Simulation summary

r2SCAN + T-matrix and Boltzmann transport predicts that a S-on-O substitution in monoclinic Ga2O3 (threefold (two octahedral Ga neighbors) O site, neutral, 1e20 defects/cm³) (remark: this method missed its lab check) has an average inverse relaxation time for phonon-defect scattering at 1.5 THz (mass term only) of 0.021 ns⁻¹, an average inverse relaxation time for phonon-defect scattering at 2 THz (mass term only) of 0.075 ns⁻¹, an average inverse relaxation time for phonon-defect scattering at 3 THz (mass term only) of 0.32 ns⁻¹, an average inverse relaxation time for phonon-defect scattering at 4 THz (mass term only) of 3.1 ns⁻¹ and an average inverse relaxation time for phonon-defect scattering at 6 THz (mass term only) of 12 ns⁻¹.
HSE06 (partly with r2SCAN force constants) + T-matrix and Boltzmann transport gives a K-on-Si substitution in β-SiC (charge +1, 2 unpaired electrons, no free-carrier scattering, 1e20 defects/cm³) (remark: the same calculation in r2SCAN missed its lab check on dopants that give free carriers; leaves out scattering by the defect's spin or reorientation) an average inverse relaxation time for phonon-defect scattering at 2 THz (mass term only) of 0.011 ns⁻¹, an average inverse relaxation time for phonon-defect scattering at 3 THz (mass term only) of 0.060 ns⁻¹, an average inverse relaxation time for phonon-defect scattering at 4 THz (mass term only) of 0.22 ns⁻¹, an average inverse relaxation time for phonon-defect scattering at 6 THz (mass term only) of 1.9 ns⁻¹, an average inverse relaxation time for phonon-defect scattering at 8 THz (mass term only) of 13 ns⁻¹ and an average inverse relaxation time for phonon-defect scattering at 12 THz (mass term only) of 18 ns⁻¹.
HSE06 (partly with r2SCAN force constants) + T-matrix and Boltzmann transport predicts that an In-on-Zn substitution in wurtzite ZnO (P6_3mc) (charge +1, no free-carrier scattering, 1e20 defects/cm³) (remark: the same calculation in r2SCAN missed its lab check on dopants that give free carriers) has an average inverse relaxation time for phonon-defect scattering at 1.5 THz (mass term only) of 0.66 ns⁻¹, an average inverse relaxation time for phonon-defect scattering at 2 THz (mass term only) of 3.2 ns⁻¹, an average inverse relaxation time for phonon-defect scattering at 3 THz (mass term only) of 27 ns⁻¹ and an average inverse relaxation time for phonon-defect scattering at 4 THz (mass term only) of 18 ns⁻¹.
HSE06 (partly with r2SCAN force constants) + T-matrix and Boltzmann transport predicts that a F-on-P substitution in cubic InP (F-43m) (neutral, F relaxed off the site, like an interstitial beside a vacancy, 1e20 defects/cm³) (remark: the same calculation in r2SCAN missed its lab check; rough, as an atom is too loosely held to be harmonic) has an average inverse relaxation time for phonon-defect scattering at 0.5 THz (mass term only) of 0.00048 ns⁻¹, an average inverse relaxation time for phonon-defect scattering at 1 THz (mass term only) of 0.0093 ns⁻¹, an average inverse relaxation time for phonon-defect scattering at 1.5 THz (mass term only) of 0.070 ns⁻¹, an average inverse relaxation time for phonon-defect scattering at 2 THz (mass term only) of 0.39 ns⁻¹ and an average inverse relaxation time for phonon-defect scattering at 3 THz (mass term only) of 0.33 ns⁻¹.
PBEsol (partly with r2SCAN force constants) + T-matrix and Boltzmann transport predicts that a Cu-on-Al substitution in α-Al2O3 (R-3c) (charge -2, Cu relaxed off the site, no free-carrier scattering, 1e20 defects/cm³) (remark: the same calculation in r2SCAN missed its lab check on dopants that give free carriers) has an average inverse relaxation time for phonon-defect scattering at 2 THz (mass term only) of 0.17 ns⁻¹, an average inverse relaxation time for phonon-defect scattering at 3 THz (mass term only) of 1.1 ns⁻¹, an average inverse relaxation time for phonon-defect scattering at 4 THz (mass term only) of 5.3 ns⁻¹, an average inverse relaxation time for phonon-defect scattering at 6 THz (mass term only) of 92 ns⁻¹, an average inverse relaxation time for phonon-defect scattering at 8 THz (mass term only) of 75 ns⁻¹ and an average inverse relaxation time for phonon-defect scattering at 12 THz (mass term only) of 33 ns⁻¹.
r2SCAN + T-matrix and Boltzmann transport gives a B-on-Al substitution in zinc-blende AlSb (neutral, 1e20 defects/cm³) (remark: this method missed its lab check) an average inverse relaxation time for phonon-defect scattering at 0.5 THz (mass term only) of 0.0012 ns⁻¹, an average inverse relaxation time for phonon-defect scattering at 1 THz (mass term only) of 0.023 ns⁻¹, an average inverse relaxation time for phonon-defect scattering at 1.5 THz (mass term only) of 0.21 ns⁻¹, an average inverse relaxation time for phonon-defect scattering at 2 THz (mass term only) of 1.1 ns⁻¹ and an average inverse relaxation time for phonon-defect scattering at 3 THz (mass term only) of 1.9 ns⁻¹.
HSE06 (partly with r2SCAN force constants) + T-matrix and Boltzmann transport predicts that a N-on-O substitution in ZnInGaO4 (R3m) (ordered model, (3 Ga + 1 Zn)-coordinated O site, neutral, 1 unpaired electron, 1e20 defects/cm³) (remark: the same calculation in r2SCAN missed its lab check; leaves out scattering by the defect's spin or reorientation; the real, disordered material conducts heat much less well) has an average inverse relaxation time for phonon-defect scattering at 0.5 THz (mass term only) of 4.3e-06 ns⁻¹, an average inverse relaxation time for phonon-defect scattering at 1 THz (mass term only) of 6.5e-05 ns⁻¹, an average inverse relaxation time for phonon-defect scattering at 1.5 THz (mass term only) of 0.00032 ns⁻¹, an average inverse relaxation time for phonon-defect scattering at 2 THz (mass term only) of 0.00086 ns⁻¹, an average inverse relaxation time for phonon-defect scattering at 3 THz (mass term only) of 0.0046 ns⁻¹ and an average inverse relaxation time for phonon-defect scattering at 4 THz (mass term only) of 0.0095 ns⁻¹.
PBEsol (partly with r2SCAN force constants) + T-matrix and Boltzmann transport gives Rh on Ge's site in diamond-cubic Ge (Fd-3m) (charge -1, no free-carrier scattering, 1e20 defects/cm³) (remark: the same calculation in r2SCAN missed its lab check on dopants that give free carriers; rough, as its electronic state depends on the k-points; the host's gap nearly or wholly closes in this functional; the force constants are rough; sensitive to a small gap between the defect's levels) an average inverse relaxation time for phonon-defect scattering at 0.5 THz (mass term only) of 0.0025 ns⁻¹, an average inverse relaxation time for phonon-defect scattering at 1 THz (mass term only) of 0.051 ns⁻¹, an average inverse relaxation time for phonon-defect scattering at 1.5 THz (mass term only) of 0.59 ns⁻¹, an average inverse relaxation time for phonon-defect scattering at 2 THz (mass term only) of 4.8 ns⁻¹, an average inverse relaxation time for phonon-defect scattering at 3 THz (mass term only) of 4.0 ns⁻¹ and an average inverse relaxation time for phonon-defect scattering at 4 THz (mass term only) of 1.3 ns⁻¹.
PBEsol (partly with r2SCAN force constants) + T-matrix and Boltzmann transport predicts that a substitutional B atom in diamond cubic Si (Fd-3m) (charge -1, no free-carrier scattering, 1e20 defects/cm³) (remark: the same calculation in r2SCAN missed its lab check on dopants that give free carriers) has an average inverse relaxation time for phonon-defect scattering at 1 THz (mass term only) of 0.012 ns⁻¹, an average inverse relaxation time for phonon-defect scattering at 1.5 THz (mass term only) of 0.062 ns⁻¹, an average inverse relaxation time for phonon-defect scattering at 2 THz (mass term only) of 0.21 ns⁻¹, an average inverse relaxation time for phonon-defect scattering at 3 THz (mass term only) of 2.0 ns⁻¹, an average inverse relaxation time for phonon-defect scattering at 4 THz (mass term only) of 10 ns⁻¹ and an average inverse relaxation time for phonon-defect scattering at 6 THz (mass term only) of 34 ns⁻¹.
r2SCAN + T-matrix and Boltzmann transport predicts that a substitutional Zn atom in diamond (C) (charge +1, 3 unpaired electrons, no free-carrier scattering, 1e20 defects/cm³) (remark: this method missed its lab check on dopants that give free carriers; leaves out scattering by the defect's spin or reorientation) has an average inverse relaxation time for phonon-defect scattering at 4 THz (mass term only) of 1.1 ns⁻¹, an average inverse relaxation time for phonon-defect scattering at 6 THz (mass term only) of 9.1 ns⁻¹, an average inverse relaxation time for phonon-defect scattering at 8 THz (mass term only) of 71 ns⁻¹, an average inverse relaxation time for phonon-defect scattering at 12 THz (mass term only) of 300 ns⁻¹, an average inverse relaxation time for phonon-defect scattering at 16 THz (mass term only) of 80 ns⁻¹ and an average inverse relaxation time for phonon-defect scattering at 24 THz (mass term only) of 75 ns⁻¹.
r2SCAN + T-matrix and Boltzmann transport gives Na on Si's site in beta-Si3N4 (P63/m) (charge -3, no free-carrier scattering, 1e20 defects/cm³) (remark: this method missed its lab check on dopants that give free carriers; this method makes the pure crystal's conductivity far too high) an average inverse relaxation time for phonon-defect scattering at 2 THz (mass term only) of 0.0042 ns⁻¹, an average inverse relaxation time for phonon-defect scattering at 3 THz (mass term only) of 0.028 ns⁻¹, an average inverse relaxation time for phonon-defect scattering at 4 THz (mass term only) of 0.070 ns⁻¹, an average inverse relaxation time for phonon-defect scattering at 6 THz (mass term only) of 0.45 ns⁻¹, an average inverse relaxation time for phonon-defect scattering at 8 THz (mass term only) of 1.7 ns⁻¹ and an average inverse relaxation time for phonon-defect scattering at 12 THz (mass term only) of 2.5 ns⁻¹.
HSE06 (partly with r2SCAN force constants) + T-matrix and Boltzmann transport gives S on As's site in zinc-blende InAs (F-43m) (charge +1, no free-carrier scattering, 1e20 defects/cm³) (remark: the same calculation in r2SCAN missed its lab check on dopants that give free carriers) an average inverse relaxation time for phonon-defect scattering at 0.5 THz (mass term only) of 0.0075 ns⁻¹, an average inverse relaxation time for phonon-defect scattering at 1 THz (mass term only) of 0.16 ns⁻¹, an average inverse relaxation time for phonon-defect scattering at 1.5 THz (mass term only) of 1.7 ns⁻¹ and an average inverse relaxation time for phonon-defect scattering at 2 THz (mass term only) of 4.4 ns⁻¹.